Relaxed structures from a DFT study of Ni at the Σ5 (001) twist grain boundary in fcc Cu

They can include metastable forms and reference structures, such as a clean host or a free molecule. Learned potentials proposed many of the starting structures, and made any amorphous part.

A bicrystal and its third vector (Cu149Ni), relaxed in r2SCAN:
150
Lattice="5.6536 5.6536 -0.0036 -5.6536 5.6536 0.0084 -2.8511 -0.5144 27.3411" pbc="T T T"
Cu 0.757 2.529 0.187
Cu -0.235 4.834 0.2
Cu -3.71 6.008 0.195
Cu 1.944 6.008 0.187
Cu -1.407 7.001 0.206
Cu 4.246 7.001 0.196
Cu 0.758 8.182 0.187
Cu -0.235 10.487 0.205
Cu -0.89 3.123 1.93
Cu -4.233 4.234 1.925
Cu 1.421 4.234 1.922
Cu -2.007 5.35 1.93
Cu 3.647 5.35 1.926
Cu -3.12 7.661 1.932
Cu 2.534 7.661 1.924
Cu -0.891 8.777 1.935
Cu 0.268 0.853 1.987
Cu 0.268 6.507 1.988
Cu -1.439 1.418 3.725
Cu 0.83 2.558 3.723
Cu -2.563 3.68 3.736
Cu 3.091 3.68 3.731
Cu -0.301 4.802 3.722
Cu -3.686 5.94 3.731
Cu 1.968 5.94 3.723
Cu -1.439 7.071 3.73
Cu 0.83 8.212 3.722
Cu -0.3 10.457 3.723
Cu 0.263 0.853 5.501
Cu -0.867 3.114 5.514
Cu -4.26 4.248 5.516
Cu 1.394 4.247 5.512
Cu -1.996 5.375 5.513
Cu 3.658 5.375 5.511
Cu 0.263 6.507 5.5
Cu -3.13 7.638 5.516
Cu 2.524 7.638 5.508
Cu -0.867 8.768 5.518
Cu -1.433 1.417 7.293
Cu 0.83 2.55 7.292
Cu -2.562 3.682 7.296
Cu -0.302 4.813 7.299
Cu -3.696 5.945 7.297
Cu 1.955 5.944 7.291
Cu -1.433 7.071 7.294
Cu 0.827 8.203 7.29
Cu -2.562 9.333 7.3
Cu -0.302 10.464 7.301
Cu -0.869 3.11 9.075
Cu -4.253 4.249 9.08
Cu 1.4 4.248 9.077
Cu -2.006 5.386 9.084
Cu 3.648 5.376 9.075
Cu -5.39 6.516 9.084
Cu 0.253 6.517 9.081
Cu -3.122 7.637 9.081
Cu 2.522 7.638 9.065
Cu -0.87 8.753 9.082
Cu -5.956 4.814 10.81
Cu -0.311 4.823 10.807
Cu -1.46 1.431 10.875
Cu 0.849 2.546 10.867
Cu -2.578 3.656 10.873
Cu -3.675 5.977 10.877
Cu 1.972 5.964 10.868
Ni -1.453 7.081 10.874
Cu 0.844 8.188 10.865
Cu -2.568 9.297 10.878
Cu -0.803 3.144 12.6
Cu -4.287 4.316 12.595
Cu 1.368 4.317 12.592
Cu -1.983 5.327 12.596
Cu 3.675 5.303 12.603
Cu -5.456 6.489 12.603
Cu 0.189 6.488 12.589
Cu -0.802 8.777 12.59
Cu -3.133 1.992 12.823
Cu -3.117 7.645 12.815
Cu -5.967 4.833 14.529
Cu -0.316 4.836 14.529
Cu 3.004 5.991 14.747
Cu 0.83 7.172 14.744
Cu -1.474 2.513 14.755
Cu -3.64 3.688 14.755
Cu 2.011 3.688 14.752
Cu -2.648 5.991 14.756
Cu -4.821 7.177 14.752
Cu -1.474 8.167 14.754
Cu -0.875 0.859 16.479
Cu -3.149 2.014 16.547
Cu 0.235 3.17 16.485
Cu -1.991 4.287 16.487
Cu -4.303 5.398 16.487
Cu 1.35 5.397 16.481
Cu -0.875 6.514 16.481
Cu 0.236 8.823 16.48
Cu -1.991 9.941 16.49
Cu -3.148 7.668 16.552
Cu -1.444 2.582 18.278
Cu -3.715 3.719 18.28
Cu 1.939 3.718 18.278
Cu -5.974 4.842 18.29
Cu -0.321 4.842 18.289
Cu -2.583 5.966 18.285
Cu 3.07 5.965 18.276
Cu -4.853 7.104 18.287
Cu 0.8 7.105 18.279
Cu -1.444 8.236 18.278
Cu -0.89 0.886 20.062
Cu -3.151 2.016 20.056
Cu -5.41 3.148 20.076
Cu 0.244 3.147 20.073
Cu -2.018 4.276 20.063
Cu -4.281 5.408 20.071
Cu 1.373 5.408 20.063
Cu -0.89 6.541 20.063
Cu -3.151 7.67 20.061
Cu -2.018 9.931 20.062
Cu -2.587 0.322 21.841
Cu -1.463 2.581 21.847
Cu -0.325 4.852 21.848
Cu -2.587 5.975 21.845
Cu 0.807 7.098 21.847
Cu -1.463 8.236 21.847
Cu -3.708 3.712 21.851
Cu -5.978 4.852 21.852
Cu -4.846 7.098 21.855
Cu -3.707 9.366 21.855
Cu -3.143 1.993 23.647
Cu 0.241 3.15 23.581
Cu -5.412 3.15 23.585
Cu -2.032 4.304 23.645
Cu 1.395 5.418 23.645
Cu -0.917 6.531 23.642
Cu -2.032 9.958 23.645
Cu -4.258 5.418 23.653
Cu -6.57 6.53 23.651
Cu -3.143 7.647 23.651
Cu -1.433 2.65 25.371
Cu -3.737 3.642 25.385
Cu -5.912 4.826 25.383
Cu -0.259 4.826 25.379
Cu -4.919 7.129 25.38
Cu 0.734 7.129 25.371
Cu -1.433 8.304 25.373
Cu -3.738 9.296 25.39
Cu -2.596 0.327 25.596
Cu -2.596 5.981 25.597
Cu -5.437 3.167 27.313
Cu 0.216 3.167 27.309
